HSE06@PBE predicts that AlB5N6 (Amm2) has a calculated band-gap energy of 3.90 eV.

HSE06@PBE predicts that SnSiO4 (P21, #4) has a calculated band-gap energy of 4.28 eV.